We ran DFT-PBEsol on the (1 0 0) face of monoclinic Ni2Ag3 (space group C2/m) (d_slab = 3.8 Å) and found that its net magnetic moment μ is 0.19 μB/atom.

When the (11-20) face of hexagonal MnCoSn (space group P63/mmc) (d_slab = 6.4 Å) is calculated with DFT-PBEsol, the net magnetic moment μ is 1.33 μB/atom.

In the lab, V4GaS8 (F-43m) shows a saturation moment per atom of 0.062 μB. We ran DFT (r2SCAN) on V4GaS8 (space group F-43m) and found that its net magnetic moment μ is 0.38 μB/atom.

We ran DFT (LDA) on a slab cut parallel to the (001) plane of chromium monoboride (CrB) (thickness of about 7 Å, with substitution of the outermost Cr by Fe) and found that its net magnetic moment μ is 0.34 μB/atom.

We ran DFT (LDA) on orthorhombic RuCo3Ni2 (space group Pmmm) and found that its net magnetic moment μ is 0.85 μB/atom.

When the (1 1 0) face of Heusler MnFe2Si (d_slab = 5.8 Å) is calculated with DFT (LDA), the net magnetic moment μ is 0.52 μB/atom.

When GdN (Fm-3m) is measured, the saturation moment per atom is 3.3 μB (0 K). When rocksalt gadolinium nitride is calculated with DFT-PBEsol, the net magnetic moment μ is 3.50 μB/atom.

When the (0 0 1) face of monoclinic NiNbO4 (space group P2/c) (d_slab = 9.9 Å) is calculated with DFT-PBEsol, the net magnetic moment μ is 0.17 μB/atom.

When TiHf2NbO8 (space group C2/m) is calculated with AM05, the net magnetic moment μ is 0.02 μB/atom.

We ran DFT (r2SCAN) on orthorhombic Fe5CoNi2 (space group Cmm2) and found that its net magnetic moment μ is 2.06 μB/atom.

We ran DFT-PBE on a slab cut parallel to the (110) plane of iron platinum (FePt) (thickness of about 8 Å, with substitution of the outermost Fe by Mo) (remark: doubtful) and found that its net magnetic moment μ is 0.44 μB/atom.

When Pr2TiAlO6 (space group R-3) is calculated with DFT-PBE, the net magnetic moment μ is 0.50 μB/atom.

When YMn6Si4Ge2 (space group P6/mmm) is calculated with DFT-PBE, the net magnetic moment μ is 0.86 μB/atom.

When NaLiSr6Ir2O12 (space group R32) is calculated with PW91, the net magnetic moment μ is 0.18 μB/atom.

When Ni3Fe (Pm-3m) is measured, the saturation moment per atom is 1.2 μB (Cu3Au type, ordered, approximate). When awaruite (Ni3Fe) is calculated with WC, the net magnetic moment μ is 1.18 μB/atom.

We ran vdW-DF-cx on monoclinic CoPtNi (space group P2/m) and found that its net magnetic moment μ is 0.94 μB/atom.

When a (001) film of Co (about 9 Å thick, with Cu for the outermost Co) is calculated with DFT-PBE, the net magnetic moment μ is 0.96 μB/atom.

We ran DFT (r2SCAN) on monoclinic Ca2TiMn2O8 (space group C2/m) and found that its net magnetic moment μ is 0.46 μB/atom.

When rhombohedral RhCo (space group R-3m) is calculated with DFT-PBE, the net magnetic moment μ is 0.93 μB/atom.

We ran DFT-PBEsol on the (1 0 0) face of monoclinic CoCu (space group C2/m) (d_slab = 4.0 Å) and found that its net magnetic moment μ is 0.83 μB/atom.

We ran DFT-PBEsol on the (0 1 0) face of marcasite iron ditelluride (d_slab = 12.3 Å) and found that its net magnetic moment μ is 0.25 μB/atom.

When the (10-10) face of trigonal PdCo2 (space group P-3m1) (d_slab = 9.1 Å) is calculated with DFT-PBE, the net magnetic moment μ is 1.31 μB/atom.

When the (010) surface of CoFe (space group Cmmm) (4.0 Å film) is calculated with DFT-PBE, the net magnetic moment μ is 2.28 μB/atom.

When the (001) surface of SrNiO2 (space group Cmcm) (7.4 Å film) is calculated with DFT (r2SCAN), the net magnetic moment μ is 0.25 μB/atom.